Calculated properties

crystal & system & theory & Ce–O (ligand carbonyl) bond distance [Å] & shortest Ce–O(water) distance [Å] & maximum Ce–O(water) bond length [Å] \\
\hline
Ce(CH4N2O)(H2O)7³⁺ (aq) & dodecahedral, doublet, ligand bound by 1 carbonyl O; ligand, in any protonation state: urea & B3LYP-D4/C-PCM with no outer waters & 2.419 & 2.572 & 2.607 \\